Calculated properties

a shorted capacitor of tetragonal (P42/nmc) ZrO2 (100) between Ru(0001) electrodes, 8 cation planes thick, clamped to the polar phase's lattice, pseudocubic indices, fourfold axis in the plane along the polar phase's long axis, hcp Ru strained to fit the film, abrupt single-domain model / RPBE on r2SCAN+rVV10 geometries (remark: the same calculation in HSE06 missed its lab check; the electrode is strained by up to 5.5%; the film's middle turned polar) / n-type Schottky barrier height Φ_Bn (mean of the two interfaces) 1.32 eV / p-type SBH (average of both contacts) 2.60 eV
BAs [F-43m], in compression along [100], other stresses relaxed / DFT (r2SCAN) / stored elastic energy at 24% strain in compression 531.3 meV/atom / stored elastic energy at 26% strain in compression 603.2 meV/atom / stored elastic energy at 28% strain in compression 676.4 meV/atom / stored elastic energy at 30% strain in compression 749.4 meV/atom
one N atom replacing one O atom in amorphous Ga-Zn oxide (Ga:Zn atomic ratio 2:1), O site originally coordinated by two Ga at 1.83 and 1.84 Å and one Zn at 2.02 Å / DFT (r2SCAN) (remark: a learned potential made the glass; not checked against measurements, and a related check on crystals missed; a single hole may be bound too weakly; one site in one model) / E_CBM - E(+1/0) 1.82 eV / E_CBM - E(0/-1) 0.40 eV / E(+1/0) - E_VBM 0.11 eV / E(0/-1) - E_VBM 1.54 eV
4H-SiC, Ti interstitial, 4H, q = +2, S = 2/2, phonon–free-carrier scattering neglected, n_d = 1×10²⁰ cm⁻³, T = 300 K, relaxation-time approximation / PBEsol (partly with r2SCAN force constants) + T-matrix and Boltzmann transport (remark: the same calculation in r2SCAN missed its lab check on dopants that give free carriers; the defect's scattering is probably a little low; leaves out scattering by the defect's spin or reorientation; from a small supercell, whose images affect the defect strongly; the force constants are rough) / cut-off frequency below which phonon modes account for 50% of the lattice heat conduction 3.0 THz / phonon mean-free-path threshold below which 50% of heat conduction occurs 1200 nm
amorphous SiO2 surface with an OH density of 4.1 nm⁻², reaction O-H* + O-NbF4* → (O)2NbF3* + HF (later ligand exchange; following O-H* + NbF5 → O-NbF4* + HF; the grafted Nb is bonded to one O and one OH of the surface), 1.45 nm² surface cell / r2SCAN+rVV10 (remark: not checked against measurements; one patch of a glass that a learned potential made) / reaction energy ΔE_r to the isolated products 1.46 eV / reaction energy to infinitely separated products (best site among those sampled) 1.16 eV / reaction energy ΔE before by-product desorption, products adsorbed 1.12 eV / desorption energy of the volatile product 0.34 eV
Ru [P6_3/mmc, #194], Mg-C pair (Mg on Ru's site and interstitial C), supercell with 96 lattice sites / DFT (r2SCAN) (remark: not checked against measurements; the interaction reaches far, so further shells and periodic images may matter; only an order of magnitude, with no vibrational entropy) / log₁₀ K_eq for the pairing reaction X + Y ⇌ XY at 100 °C (dilute limit, concentrations normalized per host atom) 5.9 / log₁₀ K_eq for the pairing reaction X + Y ⇌ XY at 400 °C (dilute limit, concentrations normalized per host atom) 3.7
alpha-Al2O3, C–Ga defect pair (C_Al–Ga_Al), charge +2, spin 1/2, about C1 symmetry, nucleus: O with 3 Al at 1.77 to 1.87 Å, 2.74 Å from the atom with the most spin / hybrid DFT (HSE06) / integrated p spin density inside the atomic PAW sphere 0.017 electrons
SF6 on an initially clean (100) surface of Si0.5Ge0.5 with tilted (buckled) dimers in a p(2×2) arrangement, coverage 0.82 per nm², reacted: split into SF3 (on Ge), F (on Ge) and 2 × F (on Si), 3 S-F bonds opened / r2SCAN+rVV10 (remark: this method missed its lab check; one random arrangement of the alloy; other products may be lower) / reactive chemisorption energy, gas-phase reference (negative = exothermic) -7.37 eV
rutile SnO2 [P4_2/mnm, #136], Al–N defect pair (Al_Sn–N_O), charge -1, spin 1/2, about C2v symmetry, nucleus: N with 1 Al at 2.03 Å and 2 Sn at 2.11 Å, part of the defect and with the most spin / PBEsol on HSE06 geometries / isotropic part of the nitrogen-14 hyperfine tensor 21.1 MHz / dipolar hyperfine coupling T of ¹⁴N (A∥ = A_iso + 2T) 37.8 MHz / ¹⁴N quadrupole coupling constant e²qQ/h 3.76 MHz / Voronoi spin population of the atom 0.866 electrons
the reaction Mo(CH2CHCHCH2)2(CH2CHCHCH)* → Mo(CH2CHCHCH2)2* + CH2CHCHCH* on Mo(110) / rev-vdW-DF2 (remark: this method puts whole depositions too far uphill) / Δ_rE for separately adsorbed species 0.20 eV
Ga-Zn-O in the amorphous phase (Ga:Zn at. ratio 1:2), Zn atom (bonded to 4 O at 1.90 to 2.06 Å), pristine, quenched model 5 / LAK on r2SCAN geometries (remark: such values missed their lab check; a learned potential made the glass) / C_Q (e²qQ/h) of ⁶⁷Zn 17.7 MHz
amorphous HfO2 with 6.7 OH per nm², then modified (added HCl: 0.8 per nm²), recoil ejection of HfCl from the surface, 20.41 eV recoil of HfCl as a whole along the outward surface normal, 6 Hf-O bonds to the surface, Hf 3.26 Å below the highest atom, 1.19 nm² cell, 0 K, single trajectory, departing fragment = kicked atoms plus any ligands still attached, minus any atoms that broke away / r2SCAN molecular dynamics (remark: may be off, as the trajectory didn't conserve energy well; a learned potential made the glass) / F_restore on the departing fragment, t = 13.3 fs 8.04 eV/Å / F_restore on the departing fragment, t = 25.3 fs 8.28 eV/Å / F_restore on the departing fragment, t = 41.8 fs 7.37 eV/Å / F_restore on the departing fragment, t = 59.8 fs 2.00 eV/Å / F_restore on the departing fragment, t = 79.3 fs 3.24 eV/Å / F_restore on the departing fragment, t = 101.8 fs 2.18 eV/Å
cation-codoped polar orthorhombic Hf0.5Zr0.5O2 containing Y (9.38% of cation sites) and V (9.38% of cation sites), 0 GPa, Hf13Zr13Y3V3O64 quasirandom supercell, single configuration / DFT (PBEsol) (remark: not checked against measurements; the polar phase is strongly distorted) / calculated band-gap energy (counting any defect levels) 2.06 eV
CHCHCHCHCHO + O → CHCHCHCHCO + OH reaction with all species adsorbed on Pt(111) / RPBE//rev-vdW-DF2 / activation barrier with respect to the separately adsorbed reactants 1.23 eV
rocksalt-structured MgO/ZnO superlattice with (001) interfaces, repeated bilayers of 1 and 1 cation planes, free of stress, P4/mmm symmetry, pseudocubic axes chosen so that a ≤ b / r2SCAN+rVV10 (remark: this method missed its lab check) / soft TO mode frequency for E ∥ a 191 1/cm / soft-mode wavenumber along b 191 1/cm / soft phonon frequency for polarization along c 269 1/cm / fraction of the a-axis ionic permittivity due to the soft mode 0.19 / soft-mode share of the b-axis lattice permittivity 0.19 / relative weight of the soft mode in the phonon part of the permittivity (E ∥ c) 0.52
In-Ga-O in the amorphous phase (In:Ga at. ratio 1:2), Ga atom (bonded to 4 O at 1.79 to 1.87 Å), pristine, quenched model 4 / LAK on r2SCAN geometries (remark: such values missed their lab check; a learned potential made the glass) / ⁷¹Ga quadrupolar coupling constant C_Q -18.9 MHz
Ga-Zn-O in the amorphous phase (Ga:Zn at. ratio 5:1), Ga atom (bonded to 4 O; 2.72 Å from the defect) at interstitial H (charge -1; as a hydroxyl; nearest metals Ga at 2.5 Å, Zn at 2.5 Å, Ga at 2.6 Å, Ga at 2.7 Å and Ga at 2.9 Å) / DFT (r2SCAN) (remark: such values missed their lab check; a learned potential made the glass; metals trap two of the electrons) / ⁷¹Ga quadrupolar coupling constant C_Q -17.0 MHz / η (EFG) 0.84
dissociation of adsorbed SiIN(CH3)2 into adsorbed SiN(CH3)2 and I on Mo/Si-terminated tetragonal MoSi2(110) / r2SCAN+rVV10//rev-vdW-DF2 (remark: not checked against measurements; an adsorbate has partly split) / Δ_rE for separately adsorbed species -0.16 eV
gallium antimonide GaSb, O substitutional on Sb, spin magnetic moments of 0 and 1 μB in charge states +1 and 0, respectively / HISS (remark: one charge is never the lowest (negative U)) / generalised configuration coordinate offset ΔQ between the +1 and 0 charge states 5.38 amu^½ Å / ΔR_max between charge states +1 and 0 0.58 Å
SiH4* → SiH3* + H* on the Si-terminated NbSi2(10-12) surface with 3.9 N(CH3)2/nm² preadsorbed, surface cell area 1.53 nm² / harmonic transition-state theory on rev-vdW-DF2 (remark: this method missed its lab check on clean surfaces' barriers; the layer rearranges into a higher form than its reference, and a lower one may exist) / log10 of the reverse rate constant in s⁻¹ at 300 °C, per site at unit coverages 8.3
gaseous GeMe2(NiPr2), name: (diisopropylamido)dimethylgermanium / ωB97M-V//ωB97X-D3(BJ) (remark: not checked against measurements) / adiabatic electron affinity (AEA) 1.40 eV
Si2N2O, recoiling N atom, sinoite structure, axes c < b < a, bonded to 3 Si, 200-atom cell at 0 K, kicked about 3° off [010], 26° from pointing at a bonded neighbour, on a line that passes 0.6 Å from the N atom 2.8 Å ahead / r2SCAN molecular dynamics / peak kinetic energy of any non-PKA atom (11.9 eV recoil) 3.5 eV / peak kinetic energy of any non-PKA atom (14.3 eV recoil) 4.2 eV / peak kinetic energy of any non-PKA atom (17.2 eV recoil) 5.1 eV / peak kinetic energy of any non-PKA atom (20.6 eV recoil) 6.1 eV / peak kinetic energy of any non-PKA atom (24.8 eV recoil) 7.4 eV / peak kinetic energy of any non-PKA atom (27.1 eV recoil) 8.0 eV
bromine-doped cubic ZnS (space group F-43m), 6.25% S-site substitution, 1.6×10²¹ cm⁻³, regularly spaced neutral dopants, constrained to the pristine r2SCAN cell, no SO coupling / TASK on r2SCAN geometries (remark: not checked against measurements; the mass is rough, as the band is strongly mixed) / band velocity at E_F normalised to the undoped value after correction for band folding by the dopant array 1.18
gas-phase dissociative ionization e⁻ + Zr(NMe2)(OH) → Zr(OH) + NMe2⁺ (rearranged) + 2 e⁻ / PBE0-D3(BJ)//ωB97X-D3(BJ) (remark: not checked against measurements; a ground state's spin is unsure) / thermochemical threshold at 0 K 9.69 eV